crystal, symmetry, functional, transverse sound velocity v_t of the polycrystalline aggregate [km s⁻¹], θ_D from the mean sound velocity [K]
Pb2SrCs2Se4, C2/m, GGA-PBEsol, 1.297, 131.3